First-principles data

r²SCAN+D3(BJ) run on Sn2Au3Pd4 in #12, (0 1 0) face, t_film = 4.1 Å (remark: doubtful) finished: density of states within about 0.2 eV of the Fermi level = 0.430 states/eV per atom